DFT results

- monoclinic HfO2, (Y_Hf–In_Hf) defect complex, charge -1, spin 1/2, about C1 symmetry, nucleus: O with 2 Hf at 2.14 to 2.18 Å, 1 In at 2.19 Å and 1 Y at 2.32 Å, 2.47 Å from the atom with the most spin: r2SCAN on HSE06 geometries (remark: this charge is never the stable one) net spin on the atom (in its Voronoi cell) 0.106 electrons
- beta-Ga2O3 (space group C2/m), Cd on Ga's site, on the Ga site with 6 O neighbours at a mean 2.00 Å, net spin 2 μB at charge +1 and 1 μB at charge 0: r2SCAN (remark: the host also self-traps holes; such energies were too low in their lab check) vertical photoionization energy (hole release from charge +1) 0.56 eV
- a 5-atom Nb cluster on bare TaC(100), unreacted with the surface: PBEsol (remark: the same calculation in r2SCAN+rVV10 missed its lab check) energy of the heaped or upright form less the flat-lying form -0.03 eV
- La on Si's site near the interface of nitrided SiO2 on the polar faces of 4H-SiC, 2.9 Å into the 4H-SiC from interface 1, the Si face, (0001), of 4H-SiC against nitrided SiO2: TASK (remark: one site in one model; one charge is only metastable) transition level above valence band of 4H-SiC (+2/0) -0.19 eV, transition level above valence band of 4H-SiC (+1/0) -0.60 eV
- amorphous multicomponent oxide with In, Ga and Zn cations in a mole ratio of 2:3:1, H atom (of a hydroxyl; nearest O at 0.970 and 1.99 Å; its O has Zn at 1.96 Å (which has 4 O), Zn at 2.13 Å (5 O)) at interstitial H (charge -1; as a hydroxyl; nearest metals Zn at 2.3 Å, Zn at 2.4 Å, Ga at 2.5 Å, Ga at 2.6 Å and Zn at 2.7 Å): LAK on r2SCAN geometries (remark: such values missed their lab check, which had only other elements; a learned potential made the glass; metals trap two of the electrons, and in HSE06 such forms are almost never as stable as charge +1) quadrupole coupling C_Q of ²H 0.282 MHz, field-gradient asymmetry η 0.06
- organosilicate glass (SiCOH) with CH3/Si = 1/3 (Si30C10O55H30 model), reaction Si-CH3 + CH3OH → Si-OCH3 + CH4 of one molecule with one Si-CH3 bond, transition-state structure for one Si–C bond (initially 1.84 Å) chosen for its low-lying TS, where the attacked Si has 3 O and 1 C neighbors and the leaving C has 3 H and 1 Si, at 110°, 111° and 112° to the bond: r2SCAN+rVV10 (remark: the glass is a bond-switching model) imaginary wavenumber with the rest of the glass held still 1129 cm-1, distance from the attacked Si to the leaving C 2.19 Å, distance from the attacked Si to the molecule's O 1.76 Å, distance from the molecule's O to the transferred H 1.12 Å, distance from the leaving C to the transferred H 1.50 Å
- hexagonal MoC (space group P-6m2), F_i center, ground-state configuration, F adjacent to 3 Mo and 6 C, for HF reacting to give dissolved F and free H2: r2SCAN (remark: not checked against measurements) solution energy (without zero-point energy) 4.82 eV, solution energy (with zero-point energy) 4.82 eV
- t-phase ZrO2 (P42/nmc) with 6.25% In (cation-site basis) and 1.56% compensating O vacancies (O-site basis), epitaxially strained to the (001) plane of the polar phase at 0% biaxial strain, in its own lowest-energy orientation, single Zr30In2O63 SQS: HSE06 on r2SCAN+rVV10 geometries (remark: the same calculation in r2SCAN+rVV10 missed its lab check) energy relative to the polar Pca21 film 24.8 meV per formula unit
- ZrHfO4 (space group Pc), (W_Hf–Al_Zr) defect complex, ordered alloy, lowest-energy configuration for each charge state: HSE06 (remark: the supercell may bias an open shell's anisotropy; not checked against measurements) slope of the formation energy with tensile biaxial strain in the (001) plane (charge -1, Fermi level at the valence band top) 95 meV/%, slope of the formation energy with tensile strain under uniaxial stress along [100] (charge -1, Fermi level at the valence band top) 18 meV/%
- am-InGaZnO4, nearest metal to an H on metal at interstitial H (charge -1): LAK ΔSCF on r2SCAN geometries (remark: not checked against measurements; a learned potential made the glass; some sites include a lasting rearrangement of the glass; most sites probably have a lower form) scatter (1σ) of the core-level In 3d binding-energy shift (over 17 sites where that is In) 0.22 eV, scatter (1σ) of the core-level Zn 2p binding-energy shift (over 31 sites where that is Zn) 0.25 eV
- monoclinic (P21/c) Hf0.5Zr0.5O2 with Al on 6.25% of the cation sites and F on 3.12% of the anion sites, stress-free, one quasi-random Hf15Zr15Al2O62F2 cell: r2SCAN+rVV10 effective coordination number of O 3.3, mean bond length of O 2.112 Å, effective coordination number of F 2.9, mean bond length of F 2.227 Å
- product-side complex in the gas-phase protolytic ligand exchange Ni(CH2CHCH2)2 + CH3SH → Ni(CH2CHCH2)(CH3S) + CH3CHCH2, spin singlet: PBE0-D3(BJ)//ωB97X-D3(BJ) (remark: not checked against measurements) enthalpy at 298 K relative to the separated reactants -70.2 kJ/mol
- cubic zinc-blende GaN with 4.17% of the cations substituted by Be and 4.17% by Zr, 0 GPa, Ga44Be2Zr2N48 quasirandom supercell, single configuration: LDA (remark: not checked against measurements) lattice constant a 4.458 Å
- second transition state in the aqueous cleavage of the Si-O bond of Si(OH)3-OC(O)CH3 (a cluster model of deposited SiO2) by H3PO4, 3 further explicit waters, etchant at 1 mol/L, associative path; at this point: Si-O breaks and 2 H transfers: B3LYP-D4/C-PCM Si-O distance (bond to the leaving group) 1.907 Å, magnitude of the imaginary frequency 698 cm-1
- otherwise H-covered Ge(001)-2×1, reaction GeH2* → Ge* + H2(g) (elimination from an adsorbed fragment; the group's H leaves with one of its own H atoms) bridging the two atoms of one dimer (Ge and Ge), 2.56 nm² cell: transition-state theory on r2SCAN+rVV10 (remark: not checked against measurements; the surface rearranged as it relaxed) log10 of the rate constant of crossing the barrier in s⁻¹ (300 °C) 3.7, log10 of the rate constant of crossing the barrier in s⁻¹ (400 °C) 5.1, log10 of the rate constant of crossing the barrier in s⁻¹ (500 °C) 6.1
- bare Rh(111) substrate, ordered monolayer of the sulfonic acid C18H38O3S (R-SO3H → RSO3* + ½ H2, R = octadecyl), molecular coverage 4.02 nm⁻², 1 per periodic cell: rev-vdW-DF2 (remark: this kind of calculation missed its lab check) monolayer thickness (from the uncoated surface's top atom to the molecules', not counting H) 19.4 Å